Calculated properties

## the gas-phase protolysis RhF6 + (CH3)2NNH2 → Rh(CH3N(CH3)NH)F5 + HF
ωB97X-D3(BJ) results
H-F distance (new bond in the second product): 0.93 Å
H-F Mayer bond order (new bond in the second product): 0.97

## gas-phase protonolysis TS for PtF6 + N2H4 → Pt(NH2NH)F5 + HF, triplet pathway
ωB97X-D3(BJ) results
H-F distance (forming bond): 0.97 Å
H-F Mayer bond order (forming bond): 0.83